Simulation summary

Within GLLB-SC, Mg3AsP in P-3m1, no. 164 (2 + 2 superlattice) is found to have a hole effective mass m_h* harmonically averaged over directions of 0.320 mₑ. BaSrZn2N2F2 in P4mm, no. 99 (1 + 1 superlattice) was studied in GGA-PBE, where its hole effective mass m_h* harmonically averaged over directions equals 0.774 mₑ. Within GFN1-xTB (tight binding), WMoS4 in P-6m2, no. 187 (remark: doubtful: it relaxed to a cell whose proportions differ from the given one's by over 8%) is found to have a hole effective mass m_h* harmonically averaged over directions of 0.726 mₑ. Hf2ZrTiO8 in P-4m2 (2 + 2 superlattice) was studied in GGA-PBEsol (remark: doubtful), where its hole effective mass m_h* harmonically averaged over directions equals 1.885 mₑ. Within RPBE, Cd3STeSe in Pmm2 (1 + 1 superlattice) is found to have a hole effective mass m_h* harmonically averaged over directions of 0.231 mₑ. CuAu-ordered AlGaN2 in P-4m2 (1 + 1 superlattice) was studied in GGA-PBEsol, where its hole effective mass m_h* harmonically averaged over directions equals 0.506 mₑ. GaAlO3 in Cm was studied in GGA-PBEsol, where its hole effective mass m_h* harmonically averaged over directions equals 3.760 mₑ. SnMgSi2N4 in Cm was studied in r²SCAN, where its hole effective mass m_h* harmonically averaged over directions equals 0.961 mₑ. Within GGA-PBE, Cs2LiBi in Cmcm, no. 63 (remark: doubtful) is found to have a hole effective mass m_h* harmonically averaged over directions of 2.483 mₑ. Within revPBE, B4AsPSb2 in R3m, no. 160 (1 + 1 superlattice) is found to have a hole effective mass m_h* harmonically averaged over directions of 0.238 mₑ. Within GGA-PBE, LaYH2O4 in P-1 (2 + 2 superlattice) is found to have a hole effective mass m_h* harmonically averaged over directions of 2.337 mₑ. Al2PAs in P-4m2 was studied in GGA-PBEsol, where its hole effective mass m_h* harmonically averaged over directions equals 0.283 mₑ. Within GGA-PBEsol, Zn2SeTe in P3m1, no. 156 is found to have a hole effective mass m_h* harmonically averaged over directions of 0.209 mₑ, a G_H of 25.45 GPa, an E_Hill of 66.39 GPa, a c11 of 92.30 GPa, a c12 of 41.80 GPa and a c13 of 32.33 GPa. SrTiO3 in P4mm was studied in GGA-PBEsol (remark: doubtful), where its hole effective mass m_h* harmonically averaged over directions equals 1.162 mₑ. HfSn3S8 in Cm, no. 8 was studied in PBE+D3(BJ) (remark: doubtful: the gap is so narrow that the bands may be inverted), where its hole effective mass m_h* harmonically averaged over directions equals 0.761 mₑ. HfSnGeSiO8 in P2, no. 3 (2 + 2 superlattice) was studied in AM05, where its hole effective mass m_h* harmonically averaged over directions equals 3.535 mₑ.